Simulation summary

| compound | symmetry | system | functional | lattice constant a [Å] | lattice constant c [Å] | density [g/cm³] | mean distance to the nearest neighbour [Å] | shortest distance from P to its first shell of neighbours [Å] | longest distance from P to its first shell of neighbours [Å] |
|---|---|---|---|---|---|---|---|---|---|
| InAlP2 | P3m1 | under 2 GPa | DFT-r2SCAN | 3.974 | 6.561 | 3.771 | 2.396 | 2.347 | 2.537 |